formula; space group; system; method; remark; result
w-AlN; -; Y–C complex (Y_Al–C_N), charge 0, spin 1/2, about C3v symmetry, nucleus: N with 4 Al at 1.88 to 1.90 Å, 2.88 Å from the atom with the most spin, mean of 3 alike; HSE06 hybrid DFT; -; p-projected spin magnetization within the atom's PAW sphere 0.032 electrons
cubic Y2O3; -; Hf substitutional on Y, charge 0, spin 1/2, on the Y site with 6 O at a mean 2.28 Å, about C1 symmetry, nucleus: Hf with 6 O at 2.06 to 2.14 Å, part of the defect, 3.5 Å from the atom with the most spin; r2SCAN on HSE06 geometries; "hardly checked against measurements for such a metal; the isotropic part lacks core polarization"; "¹⁷⁷Hf isotropic hyperfine parameter a_iso 18.5 MHz; dipolar ¹⁷⁷Hf hyperfine coupling constant T (A∥ = a_iso + 2T) 0.22 MHz"
RhF6* → RhF5* + F* step on RhSi(011) with Si termination, MnP prototype, axes b < a < c, and 7.6 Cl per nm² preadsorbed; -; periodic surface cell of 1.58 square nanometres; harmonic transition-state theory on RPBE//rev-vdW-DF2; "the layer rearranges into a higher form than its reference, and a lower one may exist; any barrier to entering the layer is left out; may be too fast, as any rise to the separated fragments isn't counted"; log10 of the reactive sticking probability at 300 °C, assuming no blocking by the layer 0.0
atomically adsorbed hydrogen on C-covered Mo3Si(110) (Si-terminated, initial C coverage 8.9 per nm²); -; periodic surface cell of 1.35 square nanometres; RPBE//rev-vdW-DF2; "the same calculation in rev-vdW-DF2 missed its lab check on clean surfaces; the surface itself rearranges; may include a further rebuilding of the surface"; "formation energy referenced to gas-phase H2 -0.48 eV; change in E_ads with respect to the pristine surface (positive = less strongly bound) -0.55 eV"
RuTi; Pm-3m; Mn in solid solution, rich limits from the elemental reference phases or the onset of spontaneous vacancy formation, neglecting secondary compound phases; RPBE on r2SCAN geometries; "the same calculation in r2SCAN missed its lab check; this route is in doubt"; "activation energy for Ru-vacancy-mediated diffusion at equilibrium under Ru-rich conditions, referenced to the most stable site 7.28 eV; Q (V_Ru mechanism, equilibrium, Ti-rich, from the most stable site) 4.95 eV"
(CH3)2NNH2 on CH2CHCH2-precovered Mo(110) (2.7 CH2CHCH2/nm²); -; periodic surface cell of 1.12 square nanometres; rev-vdW-DF2; this method missed its lab check on clean surfaces; "E_ads (negative if bound) -0.99 eV; change in E_ads with respect to the pristine surface (positive = less strongly bound) 0.79 eV"
TaF5 on Si(100)-(2×1) with each dimer atom capped by a single Cl; -; coverage 0.85 per nm², reacted: TaF5Cl (with Cl from the surface, on Si); HSE06-D3//r2SCAN+rVV10; "not checked against measurements; counts from the monomer, though the vapour can be largely dimers; other products may be lower"; adsorption energy with surface reaction, referenced to the gas-phase molecule (exothermic negative) -0.36 eV
third transition state for Si–N bond breaking in silicon nitride wet etching by aqueous OH⁻ (cluster model SiF3-N(SiH3)2); -; "4 further explicit waters, etchant at 1 mol/L, associative path; at this point: Si-N breaks and 2 H transfers"; ωB97M-V/SMD//B3LYP-D4; -; "bond order (Wiberg) of the Si–N linkage to the departing fragment 0.47; intrinsic atomic orbital partial charge on the central silicon atom 1.98 e; IAO atomic charge on the departing N atom -1.20 e"
additional germanium atom in the amorphous W64B20N16 matrix; -; relaxation started from the biggest holes in the network, averaged over sites; RPBE on r2SCAN geometries; "not checked against measurements; a learned potential made the glass; the glass settled further at some sites"; solution energy relative to bulk Ge 0.97 eV
2-atom Ti cluster on hydroxylated monoclinic HfO2(-111), with 2.3 terminal OH and 2.3 bridging OH per nm²; -; most stable structure found, including reactions with the surface; DFT (PBEsol); "the same calculation in r2SCAN+rVV10 missed its lab check; may include a change of the surface itself; it reacts with the surface, and a lower structure may well be missing"; cluster binding energy per atom vs. separated adatoms on the surface (positive = bound) 1.04 eV
α-quartz SiO2; P3221; vacancy of O next to a vacancy of O, net spin 1 μB at charge +3 and 0 μB at charge +2, in a metastable form at charge +2; r2SCAN meta-GGA; "one charge is never the lowest (negative U); an unsure charge correction; one vibration describes it poorly; such values missed their lab check"; "mean number of phonons emitted (Huang–Rhys factor) on relaxing in charge state +3 from the charge +2 geometry 29; effective vibrational energy ħΩ of the charge +3 state along the +3/+2 configuration coordinate 56 meV; mean number of phonons emitted (Huang–Rhys factor) on relaxing in charge state +2 from the charge +3 geometry 78; effective vibrational energy ħΩ of the charge +2 state along the +3/+2 configuration coordinate 31 meV; PL FWHM (0 K, electron capture, initial charge +3) 0.51 eV"
hydrogen-terminated 4H-SiC(0001) with one Si-H bond per top-layer Si atom; -; "etch step (*C)Si(OH)3 + H2O(g) + H2O(g) → *CH + H2O(g) + Si(OH)4(g) (H2O breaking the last Si-C back bond, with a second H2O as the proton's relay; once the site has reacted with 2 H2O), lateral cell size: 0.98 nm²"; r2SCAN+rVV10; "not checked against measurements; may include the relief of strain in an etched pit; on the hexagonally stacked one of this polytype's two terraces; other bonds change too"; "energy of the separated products relative to the separated reactants -2.89 eV; reaction energy from separated reactants to adsorbed products -3.90 eV; E_des (both gaseous products together) 1.00 eV"
Al(CH3)2(Cp)* ⟶ Al(CH3)2* + (Cp)* on Al/Ni-terminated NiAl (110); -; -; optB88-vdW//rev-vdW-DF2; "the same calculation in rev-vdW-DF2 missed its lab check; an adsorbate's ring lies on the surface, and has nearly left its metal; no saddle was found on the path"; E_a along the proposed path (from the adsorbed reactant) 0.01 eV
bond-breaking step CH3CH2I* → C2H5* + iodine adatom on ruthenium (0001) with a preadsorbed CH2CHCH2 density of 2.9 nm⁻²; -; periodic surface cell of 1.02 square nanometres; rev-vdW-DF2; the program warned about an electronic state; "d(C–I) at the transition state for the bond being cleaved 2.76 Å; magnitude of the imaginary frequency at the transition state in the rigid-slab approximation 109 1/cm; q_Bader(ads) at the TS -0.18 e; change in forward activation energy on including zero-point energy -0.06 eV"
wurtzite GaN; -; N–B complex (N_i–B_Ga), charge +3, Cs symmetry, local vibrational mode: the 7th highest of 13, mostly of atoms other than the defect's N and B, in a phonon gap; r2SCAN meta-GGA; -; "mode kinetic energy fraction on N at 1.46 Å from the defect's B 0.50; kinetic energy distribution (KED) fraction of the mode for N at 1.32 Å from the defect N (higher-share atom of 2) 0.11; kinetic energy distribution (KED) fraction for the N atom in the defect 0.09; mode kinetic energy fraction on N at 1.45 Å from the defect's B 0.07; fraction of the mode's kinetic energy on an N atom 1.32 Å from the defect N (smaller fraction of 2 such atoms) 0.03"
the reaction BH3* → BH2* + H* on Ir(111) precovered with 21.3 B per nm²; -; 1.03 nm² cell; r2SCAN+rVV10//rev-vdW-DF2; "the same calculation in rev-vdW-DF2 missed its lab check on clean surfaces' barriers; the surface itself rearranges; the layer rearranges into a higher form than its reference, and a lower one may exist; the search may have missed a lower arrangement of the layer"; "barrier height from the adsorbed reactant to the transition state 0.34 eV; reverse barrier height, E_b,rev, from products at infinite separation on the surface 1.18 eV; transition-state energy relative to the gas-phase reactant -2.21 eV"
MoC; P-6m2; Fe diffusion by exchange with a vacancy, substitutional on the Mo site, paired with V_Mo; optB86b-vdW on r2SCAN geometries; -; magnetic moment of the iron atom in the minimum-energy configuration 0 Bohr magnetons
zinc at the coincidence-lattice interface of rhodium (111) with the tantalum-terminated (0001) face of WC-type TaN; -; 1 solute per 1.00 nm², 16:13 surface unit cell match, twist angle 13.9°, TaN strain 1.5% and 1.5%; RPBE; "not checked against measurements; an idealized interface, with no sites tried inside the TaN"; E_seg,min (from a bulk Rh substitutional site, negative if bound) -0.16 eV
vacant N site near the boundary between Al2SiO5 and GaN(0001); -; 0.8 Å deep in GaN, interface 2, N-face (000-1) GaN/Al2SiO5; r2SCAN meta-GGA; "one site in one model; one charge is only metastable; the same calculation in HSE06 missed its lab check"; Fermi level position above the GaN VBM where the stable charge state changes between -1 and -2 3.49 eV
reaction Hf(CH3)(NH2)Cp2* → Hf(CH3)Cp2* + NH2* on Hf/N-terminated HfN(100); -; -; harmonic transition-state theory on RPBE//rev-vdW-DF2; -; "log10 k_fwd (s⁻¹) at 200 °C 4.7; log10 k_fwd (s⁻¹) at 300 °C 6.2; log10 k_fwd (s⁻¹) at 400 °C 7.3; log10 of the backward rate constant in site⁻¹ s⁻¹ at 300 °C and unit coverages 10.4"
amorphous In-Zn oxide (In:Zn = 1:3); -; "O atom (bonded to 1 In and 3 Zn; 3.31 Å from the defect) at two interstitial H from a split H2 (charge 0; as one H on metal and a hydroxyl; the metals nearest to either H are Zn at 1.6 Å, Zn at 1.7 Å, Zn at 2.5 Å, Zn at 2.5 Å and In at 2.7 Å)"; r2SCAN meta-GGA; "such values missed their lab check; a learned potential made the glass; includes a lasting rearrangement of the glass"; "C_Q(¹⁷O) 2.80 MHz; EFG asymmetry parameter η 0.57"
sublimation 1/2 Ga2(C11H23NO3)2(Me)2(s) → GaC12H26NO3(g) (C11H23NO3 has SMILES COCCN(CC(C)(C)[O-])CC(C)(C)[O-]); -; P-1 molecular crystal, 1 f.u. per primitive unit cell, hypothetical packing using the Al analogue as template; r2SCAN-D4//rev-vdW-DF2; the same calculation in rev-vdW-DF2 missed its lab check on differences between like compounds; "static energy of sublimation ΔE_sub, phonons and molecular vibrations excluded 160.4 kJ/mol; subl. enthalpy (298 K) 154.8 kJ/mol"
gaseous WF3(NH2); -; name: amidotrifluorotungsten; binary-encounter-Bethe (BEB) theory on G0W0 levels//ωB97X-D3(BJ); not checked against measurements; "electron collisional ionisation rate coefficient in a Maxwellian plasma with kT_e = 2 eV 3e-16 m³/s; electron collisional ionisation rate coefficient in a Maxwellian plasma with kT_e = 3 eV 2.1e-15 m³/s; electron collisional ionisation rate coefficient in a Maxwellian plasma with kT_e = 5 eV 1.2e-14 m³/s; electron collisional ionisation rate coefficient in a Maxwellian plasma with kT_e = 10 eV 6.6e-14 m³/s"
Ga2O3 (amorphous); -; reaction Ga-O + NH3 → Ga-NH2 + H-O of one molecule with one Ga-O bond, at one 1.79 Å bond selected for low transition-state and product energies, attacked Ga coordinated by 4 O, leaving O by 2 Ga, Ga–O–Ga angle 103°; r2SCAN+rVV10; "this method missed its lab check on reaction energies; a learned potential made the glass; other bonds change too; the search is unsure in glasses with a metal; the attacked bond doesn't fully break; includes a lasting rearrangement of the glass"; reaction energy ΔE referenced to the isolated molecule and the bare glass, negative if favorable -1.18 eV
monoclinic ZrO2; P2_1/c; Ge–F complex (Ge_Zr–F_O), charge 0, spin 1/2, on the O site with 3 Zr at a mean 2.09 Å, about C1 symmetry, nucleus: O with 3 Zr at 2.11 to 2.19 Å, 2.43 Å from the atom with the most spin; HSE06 hybrid DFT; this charge is never the stable one; p-projected spin magnetization within the atom's PAW sphere 0.037 electrons
ScAl; Pm-3m; freestanding 0.72 nm (110) film, thickness of 3 atomic planes; r2SCAN meta-GGA; -; "relaxed d_1,2 (top layer = 1) 2.440 Å; relaxed d_2,3 (top layer = 1) 2.440 Å"
gas-phase dissociative electron attachment e⁻ + W(CO)4(NMe3) → W(CO)4⁻ + NMe3; -; -; r2SCAN-D4//ωB97X-D3(BJ); not checked against measurements; 0 K thermochemical limit for the reaction -0.40 eV
MoP; P-6m2; isolated [0001] nanowire with a diameter of 1.18 nm, made, 24 atoms per unit cell, composition Mo12P12, T = 300 K, transport along the wire axis; r2SCAN meta-GGA; "not checked against measurements; magnetic here, unlike the bulk, perhaps spuriously; functionals differ widely on its moments; another spin state competes; another spin state is nearly tied, and may conduct very differently"; "conductivity normalised by its bulk value at the same constant τ 0.447; fraction of the ballistic conductance carried by the more conductive spin channel 50 %"
non-crystalline In-Zn oxide of metal composition In:Zn = 1:2; -; O atom (bonded to 1 In and 3 Zn at 1.91 to 2.35 Å), non-defective cell, melt-quench realization 4; HSE06 on r2SCAN geometries; "such values missed their lab check; a learned potential made the glass"; C_Q(¹⁷O) 5.07 MHz
Ta3N5 (amorphous); -; reaction Ta-N + HBr → Ta-Br + H-N of one molecule with one Ta-N bond, a single typical 2.18 Å bond between the attacked Ta (bound to 6 N) and the leaving N (bound to 3 Ta, angles to the bond 92° and 95°); r2SCAN+rVV10; "this method missed its lab check on reaction energies; a learned potential made the glass; other bonds change too; the search is unsure in glasses with a metal; the molecule falls apart with no barrier; the attacked bond doesn't fully break; the energy may include a settling of the glass"; reaction energy ΔE referenced to the isolated molecule and the bare glass, negative if favorable 2.13 eV
intermediate in the aqueous cleavage of the Si-O bond of Si(OH)3-OH by OH⁻; -; "4 further explicit waters, etchant at 1 mol/L, associative path; at this point: adduct"; B3LYP-D4/C-PCM; -; silicon–oxygen separation along the bond to the leaving group 1.703 Å
SrF2; Fm-3m; C1 fluorite lattice, fully relaxed shear along [100] on the (001) plane; r2SCAN meta-GGA; past the first instability in r2SCAN; "smallest fluorine–fluorine separation at maximum stress between atoms that were neighbours at zero strain 2.69 Å; longest F–F bond length at peak stress (bonds as defined in the unstrained crystal) 3.35 Å; minimum Sr–F distance at maximum stress among atoms that are neighbors in the unstrained crystal 2.38 Å; maximum Sr–F bond length at peak stress (bonds as defined in the unstrained crystal) 2.85 Å"